Computed values

1. removal of one chlorine atom from an isolated Nb(SiH3)Cl4 molecule to leave Nb(SiH3)Cl3: CCSD(T)//ωB97X-D3(BJ) (remark: not checked against measurements) bond strength (BDE, 0 K) 3.34 eV
2. gas-phase dissociation CrO2(OH)(OtBu) → CrO(OH)(OtBu) + O: B2GP-PLYP-D3(BJ)//ωB97X-D3(BJ) (remark: not checked against measurements; the double hybrid and the other functionals disagree; spin-contaminated) bond strength (BDE, 0 K) 6.18 eV
3. gas-phase dissociation SbCl3(py) → SbCl2(py) + Cl, py: pyridine: CCSD(T)//ωB97X-D3(BJ) (remark: not checked against measurements) bond strength (BDE, 0 K) 3.46 eV
4. gas-phase dissociation MnCp(C2Me2)(CO) → MnCp(CO) + MeC≡CMe, C2Me2: 2-butyne: r2SCAN-D4//ωB97X-D3(BJ) (remark: not checked against measurements; a ground state's spin is unsure) bond strength (BDE, 0 K) 1.51 eV
5. gas-phase dissociation TiCl3(hmds) → TiCl2(hmds) + Cl, hmds: bis(trimethylsilyl)amido: r2SCAN-D4//ωB97X-D3(BJ) (remark: not checked against measurements) bond strength (BDE, 0 K) 4.29 eV
6. gas-phase dissociation Te(NH2)(NEt2) → Te(NH2) + NEt2: ωB97M-V//ωB97X-D3(BJ) (remark: not checked against measurements) bond strength (BDE, 0 K) 1.78 eV
7. gas-phase dissociation LaEt2(NH2) → LaEt(NH2) + C2H5: PBE0-D3(BJ)//ωB97X-D3(BJ) (remark: not checked against measurements) bond strength (BDE, 0 K) 2.47 eV
8. gas-phase dissociation TeMe(OtBu) → Te(OtBu) + CH3: r2SCAN-D4//ωB97X-D3(BJ) (remark: not checked against measurements) bond strength (BDE, 0 K) 2.03 eV